Computed values

hexagonal Ni6ZnGe (space group P-6m2)
functional: r²SCAN
size of the Ge NMR quadrupolar coupling C_Q: 7.84 MHz
highest NQR transition frequency for Ge: 1.29 MHz

rhombohedral V2MoCr (space group R-3m)
functional: r²SCAN
size of the Mo NMR quadrupolar coupling C_Q: 1.41 MHz
highest NQR transition frequency for Mo: 0.423 MHz
V_zz(Cr): 0.21 ×10²¹ V/m²
asymmetry parameter η of the Cr EFG tensor: 0.00
size of the Cr NMR quadrupolar coupling C_Q: 0.746 MHz
highest NQR transition frequency for Cr: 0.373 MHz